At the hybrid DFT (HSE06) level, H interstitial near the o-HfO$_{2}$(100)/a-SiO$_{2}$ interface (6.1 Å on the HfO$_{2}$ (orthorhombic) side of interface 2, bonded to 1 oxygen at charge +1 but to 2 hafnium at charge -1) (remark: one site in one model; a metastable level; the H stays a proton, with its electrons on the stack's own atoms; this method missed its lab check) shows a (0/-1) charge transition level above the VBM of orthorhombic HfO$_{2}$ of 2.40 eV, a (0/-1) transition level below the conduction band minimum of orthorhombic HfO$_{2}$ of 3.63 eV, a trap energy E$_{T}$ − E$_{V}$ for the 0/-1 transition, with respect to the a-SiO$_{2}$ valence band of 2.79 eV and a depth of the (0/-1) defect level below the conduction band edge of amorphous SiO$_{2}$ of 4.68 eV.